Simulation summary

rev-vdW-DF2 run on reaction Ru(CH3)Cp(CO)2* → Ru(CH2)Cp(CO)2* + H* on Ru(0001) precovered with 10.1 O per nm², cell cross-section 1.59 nm^2 finished: C–H distance in the transition state, breaking bond = 1.90 angstrom, magnitude of the imaginary vibrational wavenumber at the saddle point, slab kept rigid = 569 1/cm, total net Bader charge of the adsorbed species in the TS geometry = 0.08 e, ZPVE correction to the forward barrier height = -0.19 eV